Computed values

With DFT-HSE06, we obtain for Sb2O5 [Cmmm] a calculated bandgap of 1.3 eV. As measured, Sb2O5 (phase not stated) has a band gap of 3.0 eV (anodic passive film on the metal).

Calculations on Ca8MgZn2 [C2/m] with DFT-r2SCAN yield a calculated bandgap of 0.0 eV.